Computed values

crystal  case  functional  remark  result
a-SiO₂ (1 OH per 6 Si, Si₃₆O₇₅H₆ supercell)  one H2 molecule  transition-state theory on r2SCAN+rVV10  not checked against measurements; the glass is a bond-switching model; uncertain by an order of magnitude or more; a real film may be far more permeable  log10 of the permeability in mol/(m s Pa) (dilute gas, 25 °C, median over 5 cells) -20.0; log10 of the permeability in mol/(m s Pa) (dilute gas, 200 °C, median over 5 cells) -17.5; log10 of the permeability in mol/(m s Pa) (dilute gas, 400 °C, median over 5 cells) -16.2
amorphous organosilicate dielectric (SiCOH) averaging 0.67 methyl groups per silicon atom (simulated as Si₂₇C₁₈O₄₅H₅₄)  one H2 molecule, at the critical doorway of a single cell, a ring made of 13 Si and 13 O, centred 1.39 Å from the nearest atom in the unperturbed glass structure, closest approach (H–H) of 2.20 Å  transition-state theory on r2SCAN+rVV10  not checked against measurements; the glass is a bond-switching model; uncertain by an order of magnitude or more; a real film may be far more permeable  log10 of the permeability in mol/(m s Pa) (that cell's, dilute gas, 25 °C) -15.5; log10 of the permeability in mol/(m s Pa) (that cell's, dilute gas, 200 °C) -14.1; log10 of the permeability in mol/(m s Pa) (that cell's, dilute gas, 400 °C) -13.4
SiO₂ in non-crystalline form  one HF molecule, at the bottleneck of one simulation cell, within a ring of 10 Si and 10 O, centered 2.52 Å from the nearest atom of the unperturbed glass, shortest contact H···O 2.42 Å  transition-state theory on r2SCAN+rVV10  not checked against measurements; a learned potential made the glass; a lower path may be missing; uncertain by an order of magnitude or more; a real film may be far more permeable  log10 of the permeability in mol/(m s Pa) (that cell's, dilute gas, 200 °C) -11.0; log10 of the permeability in mol/(m s Pa) (that cell's, dilute gas, 400 °C) -11.6; log10 of the permeability in mol/(m s Pa) (that cell's, dilute gas, 900 °C) -12.0
a-C:H with a hydrogen content of 36 at.% (simulation cell C₉₆H₅₄)  one H2O molecule, diffusion bottleneck of a single cell, 21-atom C ring, center 1.31 Å from the nearest atom of the guest-free host, shortest contact d(H–C) = 1.73 Å  transition-state theory on r2SCAN+rVV10  not checked against measurements; the glass is a bond-switching model; for the intact gas, which may also react with the glass; uncertain by an order of magnitude or more; a real film may be far more permeable  log10 of the permeability in mol/(m s Pa) (that cell's, dilute gas, 200 °C) -24.9; log10 of the permeability in mol/(m s Pa) (that cell's, dilute gas, 400 °C) -22.0
amorphous SiBCN with 8% H (modelled as Si28B24N54C8H10)  one NH3 molecule, at one cell's bottleneck, in a ring of 3 Si, 4 B, 1 C and 6 N atoms, centred 1.67 Å from the nearest atom of the undisturbed glass, closest contact H to N 1.84 Å  transition-state theory on r2SCAN+rVV10  not checked against measurements; the glass is a bond-switching model; for the intact gas, which may also react with the glass; a lower path may be missing; uncertain by an order of magnitude or more; a real film may be far more permeable  log10 of the permeability in mol/(m s Pa) (that cell's, dilute gas, 200 °C) -34.2; log10 of the permeability in mol/(m s Pa) (that cell's, dilute gas, 400 °C) -28.8
Si₄O₅N₂ in non-crystalline form  one Cl2 molecule, at one cell's limiting aperture, a ring window of 6 Si, 1 N and 5 O atoms, centered 1.95 Å from the closest atom of the undeformed glass, nearest contact Cl–O 2.65 Å  transition-state theory on r2SCAN+rVV10  not checked against measurements; a learned potential made the glass; for the intact gas, which may also react with the glass; uncertain by an order of magnitude or more; a real film may be far more permeable  log10 of the permeability in mol/(m s Pa) (that cell's, dilute gas, 25 °C) -59.7; log10 of the permeability in mol/(m s Pa) (that cell's, dilute gas, 200 °C) -43.6; log10 of the permeability in mol/(m s Pa) (that cell's, dilute gas, 400 °C) -35.5; log10 of the permeability in mol/(m s Pa) (that cell's, dilute gas, 900 °C) -27.1
amorphous hydrogenated silicon carbonitride (a-SiCN:H) containing 21 at.% hydrogen (Si₄₆N₃₂C₂₆H₂₈ model)  one CH4 molecule  transition-state theory on r2SCAN on r2SCAN+rVV10 geometries  not checked against measurements; the glass is a bond-switching model; for the intact gas, which may also react with the glass; uncertain by an order of magnitude or more; a real film may be far more permeable  log10 of the permeability in mol/(m s Pa) (dilute gas, 25 °C, median over 5 cells) -72.3; log10 of the permeability in mol/(m s Pa) (dilute gas, 200 °C, median over 5 cells) -51.4; log10 of the permeability in mol/(m s Pa) (dilute gas, 400 °C, median over 5 cells) -40.8
bridged organosilica glass (SiCOH) with 25% CH₂ and 75% O bridges (simulated as Si₃₂C₁₆O₄₈H₃₂)  one Ar atom  transition-state theory on PBE0-D3(BJ) on r2SCAN+rVV10 geometries  not checked against measurements; the glass is a bond-switching model; uncertain by an order of magnitude or more; a real film may be far more permeable  log10 of the permeability in mol/(m s Pa) (dilute gas, 200 °C, median over 5 cells) -21.2; log10 of the permeability in mol/(m s Pa) (dilute gas, 400 °C, median over 5 cells) -18.9
phosphosilicate glass (PSG) with P:Si = 1:8 (Si₃₂P₄O₇₄ model)  one CO2 molecule, at one cell's limiting aperture, a ring window of 8 Si, 2 P and 10 O atoms, centered 2.21 Å from the closest atom of the undeformed glass, nearest contact C–O 2.60 Å  transition-state theory on r2SCAN+rVV10  not checked against measurements; the glass is a bond-switching model; uncertain by an order of magnitude or more; a real film may be far more permeable  log10 of the permeability in mol/(m s Pa) (that cell's, dilute gas, 200 °C) -21.6; log10 of the permeability in mol/(m s Pa) (that cell's, dilute gas, 400 °C) -19.8; log10 of the permeability in mol/(m s Pa) (that cell's, dilute gas, 900 °C) -17.9
amorphous Si₄₄N₆₂H₂₆ (a model of SiN:H at 20 at.% H concentration)  one Xe atom, bottleneck site of one supercell, within a ring formed by 7 Si and 7 N atoms, centred 1.38 Å from the closest atom of the undistorted network, shortest contact Xe···H = 2.28 Å  transition-state theory on r2SCAN+rVV10  not checked against measurements; the glass is a bond-switching model; bonds of the glass change; uncertain by an order of magnitude or more; a real film may be far more permeable  log10 of the permeability in mol/(m s Pa) (that cell's, dilute gas, 25 °C) -122.2; log10 of the permeability in mol/(m s Pa) (that cell's, dilute gas, 200 °C) -82.4; log10 of the permeability in mol/(m s Pa) (that cell's, dilute gas, 400 °C) -62.2
fluorinated silicate glass (SiOF) containing 7 at.% F (Si₃₆F₈O₆₈ cell)  one Kr atom  transition-state theory on r2SCAN on r2SCAN+rVV10 geometries  not checked against measurements; the glass is a bond-switching model; uncertain by an order of magnitude or more; a real film may be far more permeable  log10 of the permeability in mol/(m s Pa) (dilute gas, 200 °C, median over 5 cells) -27.4; log10 of the permeability in mol/(m s Pa) (dilute gas, 400 °C, median over 5 cells) -23.4; log10 of the permeability in mol/(m s Pa) (dilute gas, 900 °C, median over 5 cells) -19.4
OSG (SiCOH) with one methyl group per Si atom (modeled as Si₂₂C₂₂O₃₃H₆₆)  one triplet O2 molecule  transition-state theory on r2SCAN on r2SCAN+rVV10 geometries  not checked against measurements; the glass is a bond-switching model; the search can miss sites where the gas takes an electron or reacts; uncertain by an order of magnitude or more; a real film may be far more permeable; in some cells a lower path may be missing, or what the saddle joins is unconfirmed, or the barrier is only a lower bound for its path, or the top is approximate, as no saddle converged, or the gas only turns or shifts at the saddle, or one of the path's saddles is unconfirmed, so the barrier may be too low  log10 of the permeability in mol/(m s Pa) (dilute gas, 25 °C, median over 5 cells) -19.5; log10 of the permeability in mol/(m s Pa) (dilute gas, 200 °C, median over 5 cells) -17.6; log10 of the permeability in mol/(m s Pa) (dilute gas, 400 °C, median over 5 cells) -16.6
Al₂O₃ in non-crystalline form  one Kr atom, one cell's bottleneck, 6 Al/6 O ring, center 1.17 Å from nearest undisplaced glass atom, min. contact Kr–Al 2.39 Å  transition-state theory on r2SCAN+rVV10  not checked against measurements; a learned potential made the glass; bonds of the glass change; a lower path may be missing; uncertain by an order of magnitude or more; a real film may be far more permeable  log10 of the permeability in mol/(m s Pa) (that cell's, dilute gas, 25 °C) -138.4; log10 of the permeability in mol/(m s Pa) (that cell's, dilute gas, 200 °C) -92.6; log10 of the permeability in mol/(m s Pa) (that cell's, dilute gas, 400 °C) -69.4
amorphous Si₂₈B₆P₄O₇₅ (BPSG, 3 B : 2 P : 14 Si)  one Ne atom, at one cell's bottleneck, in a ring of 5 Si, 3 B, 1 P and 9 O atoms, centred 1.92 Å from the nearest atom of the undisturbed glass, closest contact Ne to B 2.30 Å  transition-state theory on r2SCAN+rVV10  not checked against measurements; the glass is a bond-switching model; the top is approximate, as no saddle converged; uncertain by an order of magnitude or more; a real film may be far more permeable  log10 of the permeability in mol/(m s Pa) (that cell's, dilute gas, 25 °C) -23.0; log10 of the permeability in mol/(m s Pa) (that cell's, dilute gas, 200 °C) -19.6; log10 of the permeability in mol/(m s Pa) (that cell's, dilute gas, 400 °C) -17.9; log10 of the permeability in mol/(m s Pa) (that cell's, dilute gas, 900 °C) -16.1
amorphous SiOCN with 11% H (modelled as Si40O40N18C10H14)  one Kr atom, at one cell's bottleneck, in a ring of 8 Si, 1 C, 2 N and 5 O atoms, centred 2.12 Å from the nearest atom of the undisturbed glass, closest contact Kr to H 2.40 Å  transition-state theory on r2SCAN+rVV10  not checked against measurements; the glass is a bond-switching model; uncertain by an order of magnitude or more; a real film may be far more permeable  log10 of the permeability in mol/(m s Pa) (that cell's, dilute gas, 200 °C) -23.4; log10 of the permeability in mol/(m s Pa) (that cell's, dilute gas, 400 °C) -20.7
amorphous hydrogenated silicon carbonitride (a-SiCN:H) containing 39 at.% hydrogen (Si₃₆N₂₂C₂₈H₅₄ model)  one triplet O2 molecule  transition-state theory on r2SCAN+rVV10  not checked against measurements; the glass is a bond-switching model; the search can miss sites where the gas takes an electron or reacts; uncertain by an order of magnitude or more; a real film may be far more permeable  log10 of the permeability in mol/(m s Pa) (dilute gas, 25 °C, median over 5 cells) -19.4; log10 of the permeability in mol/(m s Pa) (dilute gas, 200 °C, median over 5 cells) -17.7; log10 of the permeability in mol/(m s Pa) (dilute gas, 400 °C, median over 5 cells) -16.8
H-free a-SiO_xC_y with 9 at.% C (cell composition Si₄₂C₁₀O₆₄)  one CO2 molecule  transition-state theory on r2SCAN+rVV10  not checked against measurements; the glass is a bond-switching model; for the intact gas, which may also react with the glass; uncertain by an order of magnitude or more; a real film may be far more permeable; in some cells one of the path's saddles is unconfirmed, so the barrier may be too low  log10 of the permeability in mol/(m s Pa) (dilute gas, 200 °C, median over 5 cells) -19.8; log10 of the permeability in mol/(m s Pa) (dilute gas, 400 °C, median over 5 cells) -18.4; log10 of the permeability in mol/(m s Pa) (dilute gas, 900 °C, median over 5 cells) -17.0
TiO₂ in non-crystalline form  one H2O molecule, at the bottleneck of one simulation cell, centered 1.88 Å from the nearest atom of the unperturbed glass, shortest guest–host contact H···O 1.32 Å  transition-state theory on r2SCAN+rVV10  not checked against measurements; a learned potential made the glass; may hold only below about 10^1 Pa; for the intact gas, which may also react with the glass; the gas reacts beyond the saddle; a lower path may be missing; uncertain by an order of magnitude or more; a real film may be far more permeable  log10 of the permeability in mol/(m s Pa) (that cell's, dilute gas, 25 °C) -39.0
GeS₂ in non-crystalline form  one He atom  transition-state theory on r2SCAN on r2SCAN+rVV10 geometries  not checked against measurements; a learned potential made the glass; uncertain by an order of magnitude or more; a real film may be far more permeable; in some cells a lower path may be missing  log10 of the permeability in mol/(m s Pa) (dilute gas, 25 °C, median over 5 cells) -18.2; log10 of the permeability in mol/(m s Pa) (dilute gas, 200 °C, median over 5 cells) -16.2; log10 of the permeability in mol/(m s Pa) (dilute gas, 400 °C, median over 5 cells) -15.2
Si₃₀C₁₀O₅₅H₃₀ model of organosilicate glass (SiCOH) with a methyl-to-silicon ratio of 1:3  one CO2 molecule, at the bottleneck of one simulation cell, centered 1.24 Å from the nearest atom of the unperturbed glass, shortest guest–host contact C···H 2.37 Å  transition-state theory on r2SCAN+rVV10  not checked against measurements; the glass is a bond-switching model; one of the path's saddles is unconfirmed, so the barrier may be too low; uncertain by an order of magnitude or more; a real film may be far more permeable  log10 of the permeability in mol/(m s Pa) (that cell's, dilute gas, 200 °C) -17.2; log10 of the permeability in mol/(m s Pa) (that cell's, dilute gas, 400 °C) -16.5
amorphous AlN  one Ar atom  transition-state theory on rev-vdW-DF2 on r2SCAN+rVV10 geometries  not checked against measurements; a learned potential made the glass; uncertain by an order of magnitude or more; a real film may be far more permeable; in some cells a lower path may be missing, or one of the path's saddles is unconfirmed, so the barrier may be too low  log10 of the permeability in mol/(m s Pa) (dilute gas, 25 °C, median over 5 cells) -139.4; log10 of the permeability in mol/(m s Pa) (dilute gas, 200 °C, median over 5 cells) -93.2; log10 of the permeability in mol/(m s Pa) (dilute gas, 400 °C, median over 5 cells) -69.8
Al₃O₃N in non-crystalline form  one Ar atom  transition-state theory on r2SCAN+rVV10  not checked against measurements; a learned potential made the glass; uncertain by an order of magnitude or more; a real film may be far more permeable; in some cells one of the path's saddles is unconfirmed, so the barrier may be too low, or a lower path may be missing  log10 of the permeability in mol/(m s Pa) (dilute gas, 25 °C, median over 5 cells) -108.2; log10 of the permeability in mol/(m s Pa) (dilute gas, 200 °C, median over 5 cells) -73.5; log10 of the permeability in mol/(m s Pa) (dilute gas, 400 °C, median over 5 cells) -55.8